DFT results

At the HSE06 level, orthorhombic Zr6Zn5In(001) surface (Immm) (6.5 Å thick film) shows a work function φ of 3.84 eV. At the LDA level, neutral antisite platinum on the germanium sublattice (8-fold site) in monoclinic Pt6Ge3Si (C2/m) (30-site supercell) shows a mean density of states in a window of roughly ±0.4 eV centred on EF of 0.350 states/eV per atom. At the r2SCAN level, indium-site gold in indium arsenide (1/16 substitution) shows an a of 6.094 Å, a mean distance between the dopant and its 4 nearest neighbours of 2.517 Å and a relative change in mean atomic volume of -0.637 %. According to r2SCAN, alpha-gallium fluoride(10-10) surface (5.8 Å thick film) has a γ_surf of 0.86 J m⁻². At the r2SCAN level, aluminum-site tin (site 2 of 4) in monoclinic BaCa3Al8 (Cm) (1/24 substitution) shows a ΔE_sub of -0.23 eV. At the HSE12s level, the (110) surface of Rh5AgIn4 (P4/mmm) (9.0 Å film) shows a work function φ of 4.51 eV. According to PBEsol, tetragonal TaPd(100) surface (P4/nmm) (4.9 Å thick film) has a mean density of states in a window of roughly ±0.2 eV centred on EF of 1.004 states/eV per atom. According to r2SCAN+rVV10, oxygen-site chlorine (site 1 of 2) in orthorhombic Na3Ca2TaO6 (Fddd) (1/12 substitution) (remark: doubtful: differences from other cells or methods may come from unequal k-meshes, smearings or other settings) has a largest local magnetic moment (spin contribution) of 0.420 Bohr magnetons. According to AM05, a neutral lithium interstitial in trigonal AgTlSnF6 (P312) (27-site supercell) has a total magnetic moment per cell of 1 Bohr magnetons and a largest local magnetic moment (spin contribution) of 0.176 Bohr magnetons. At the SG4 level, a two-dimensional (2D) nanosheet of ZrBrCl shows an electron affinity of 3.74 eV. According to LDA, trigonal HgZn2S2Se(11-20) surface (P3m1) (4.0 Å thick film) has an ionization potential of 6.17 eV. According to PBEsol, the (101) surface of Ca5Mg4Y (P4/mmm) (15.2 Å film) has a work function φ of 3.09 eV. According to HSE06, sulfur-site chlorine in orthorhombic CsCuS (Cmcm) (1/12 substitution) has a theoretical largest gap near EF of 1.121 eV, a theoretical energy gap between occupied and unoccupied states of 1.121 eV, a total magnetic moment per cell of 1 Bohr magnetons and a largest local magnetic moment (spin contribution) of 0.120 Bohr magnetons. At the r2SCAN level, neutral antisite carbon on the bromine sublattice in monoclinic Ba2CN2BrI (Cm) (28-atom simulation cell, with respect to the elemental phases) shows an E_form of 7.88 eV. At the r2SCAN level, In substituting for Mg (site 2 of 2) in Mg3Zn4O7 (Imm2) (1 in 6) shows an a of 3.262 Å, a cell parameter along the b axis of 22.80 Å, a c of 4.581 Å, a mean distance between the dopant and its 4 nearest neighbours of 2.107 Å and a relative change in mean atomic volume of 3.063 %. According to HSE06, the (110) surface of NbCoGe (F-43m) (10.0 Å film) has an electron affinity of 4.05 eV. At the r2SCAN level, neutral antisite germanium on the selenium sublattice (next to 3 In and 1 Sn) in rhombohedral SnGeIn4Se8 (R3m) (28-site supercell) shows a mean density of states in a window of roughly ±0.4 eV centred on EF of 0.160 states/eV per atom. According to LDA, tetragonal Pt2NiPdGe2 (P-4m2) has a theoretical bandgap of 0.00 eV. According to r2SCAN, tetragonal RuCo4Ni2(100) surface (I4mm) (6.3 Å thick film) (remark: doubtful: the cells may differ in a second way, such as a distortion that only some of them made, so their differences needn't come from the stated change) has a mean density of states in a window of roughly ±0.2 eV centred on EF of 1.008 states/eV per atom, a near-EF spin polarization of -52.49 % and a largest local magnetic moment (spin contribution) of 2.126 Bohr magnetons. At the PBEsol level, tetragonal Zr4Pd2BiSb5 (I-42m) shows an average volume per atom of 22.1 Å3/atom. According to r2SCAN+D4, neutral antisite aluminum on the arsenic sublattice (site 7 of 7) in monoclinic In3Al5PAs7 (Pm) (32-atom simulation cell, with respect to the elemental phases) (remark: doubtful) has an E_form of 3.60 eV. At the HSE06+D3 level, a two-dimensional (2D) nanosheet of monoclinic Hf3Zr2S4Se6 (Cm) (1 ML) shows an ionization potential of 6.35 eV. At the SCAN level, monoclinic Ge5Si (P2_1/m) shows an electron effective mass m* of 0.11 mₑ. According to r2SCAN+SOC, tantalum-site titanium in fergusonite gadolinium tantalate (C2/c) (1/4 substitution) has a theoretical largest gap near EF of 3.900 eV and a theoretical energy gap between occupied and unoccupied states of 0.000 eV.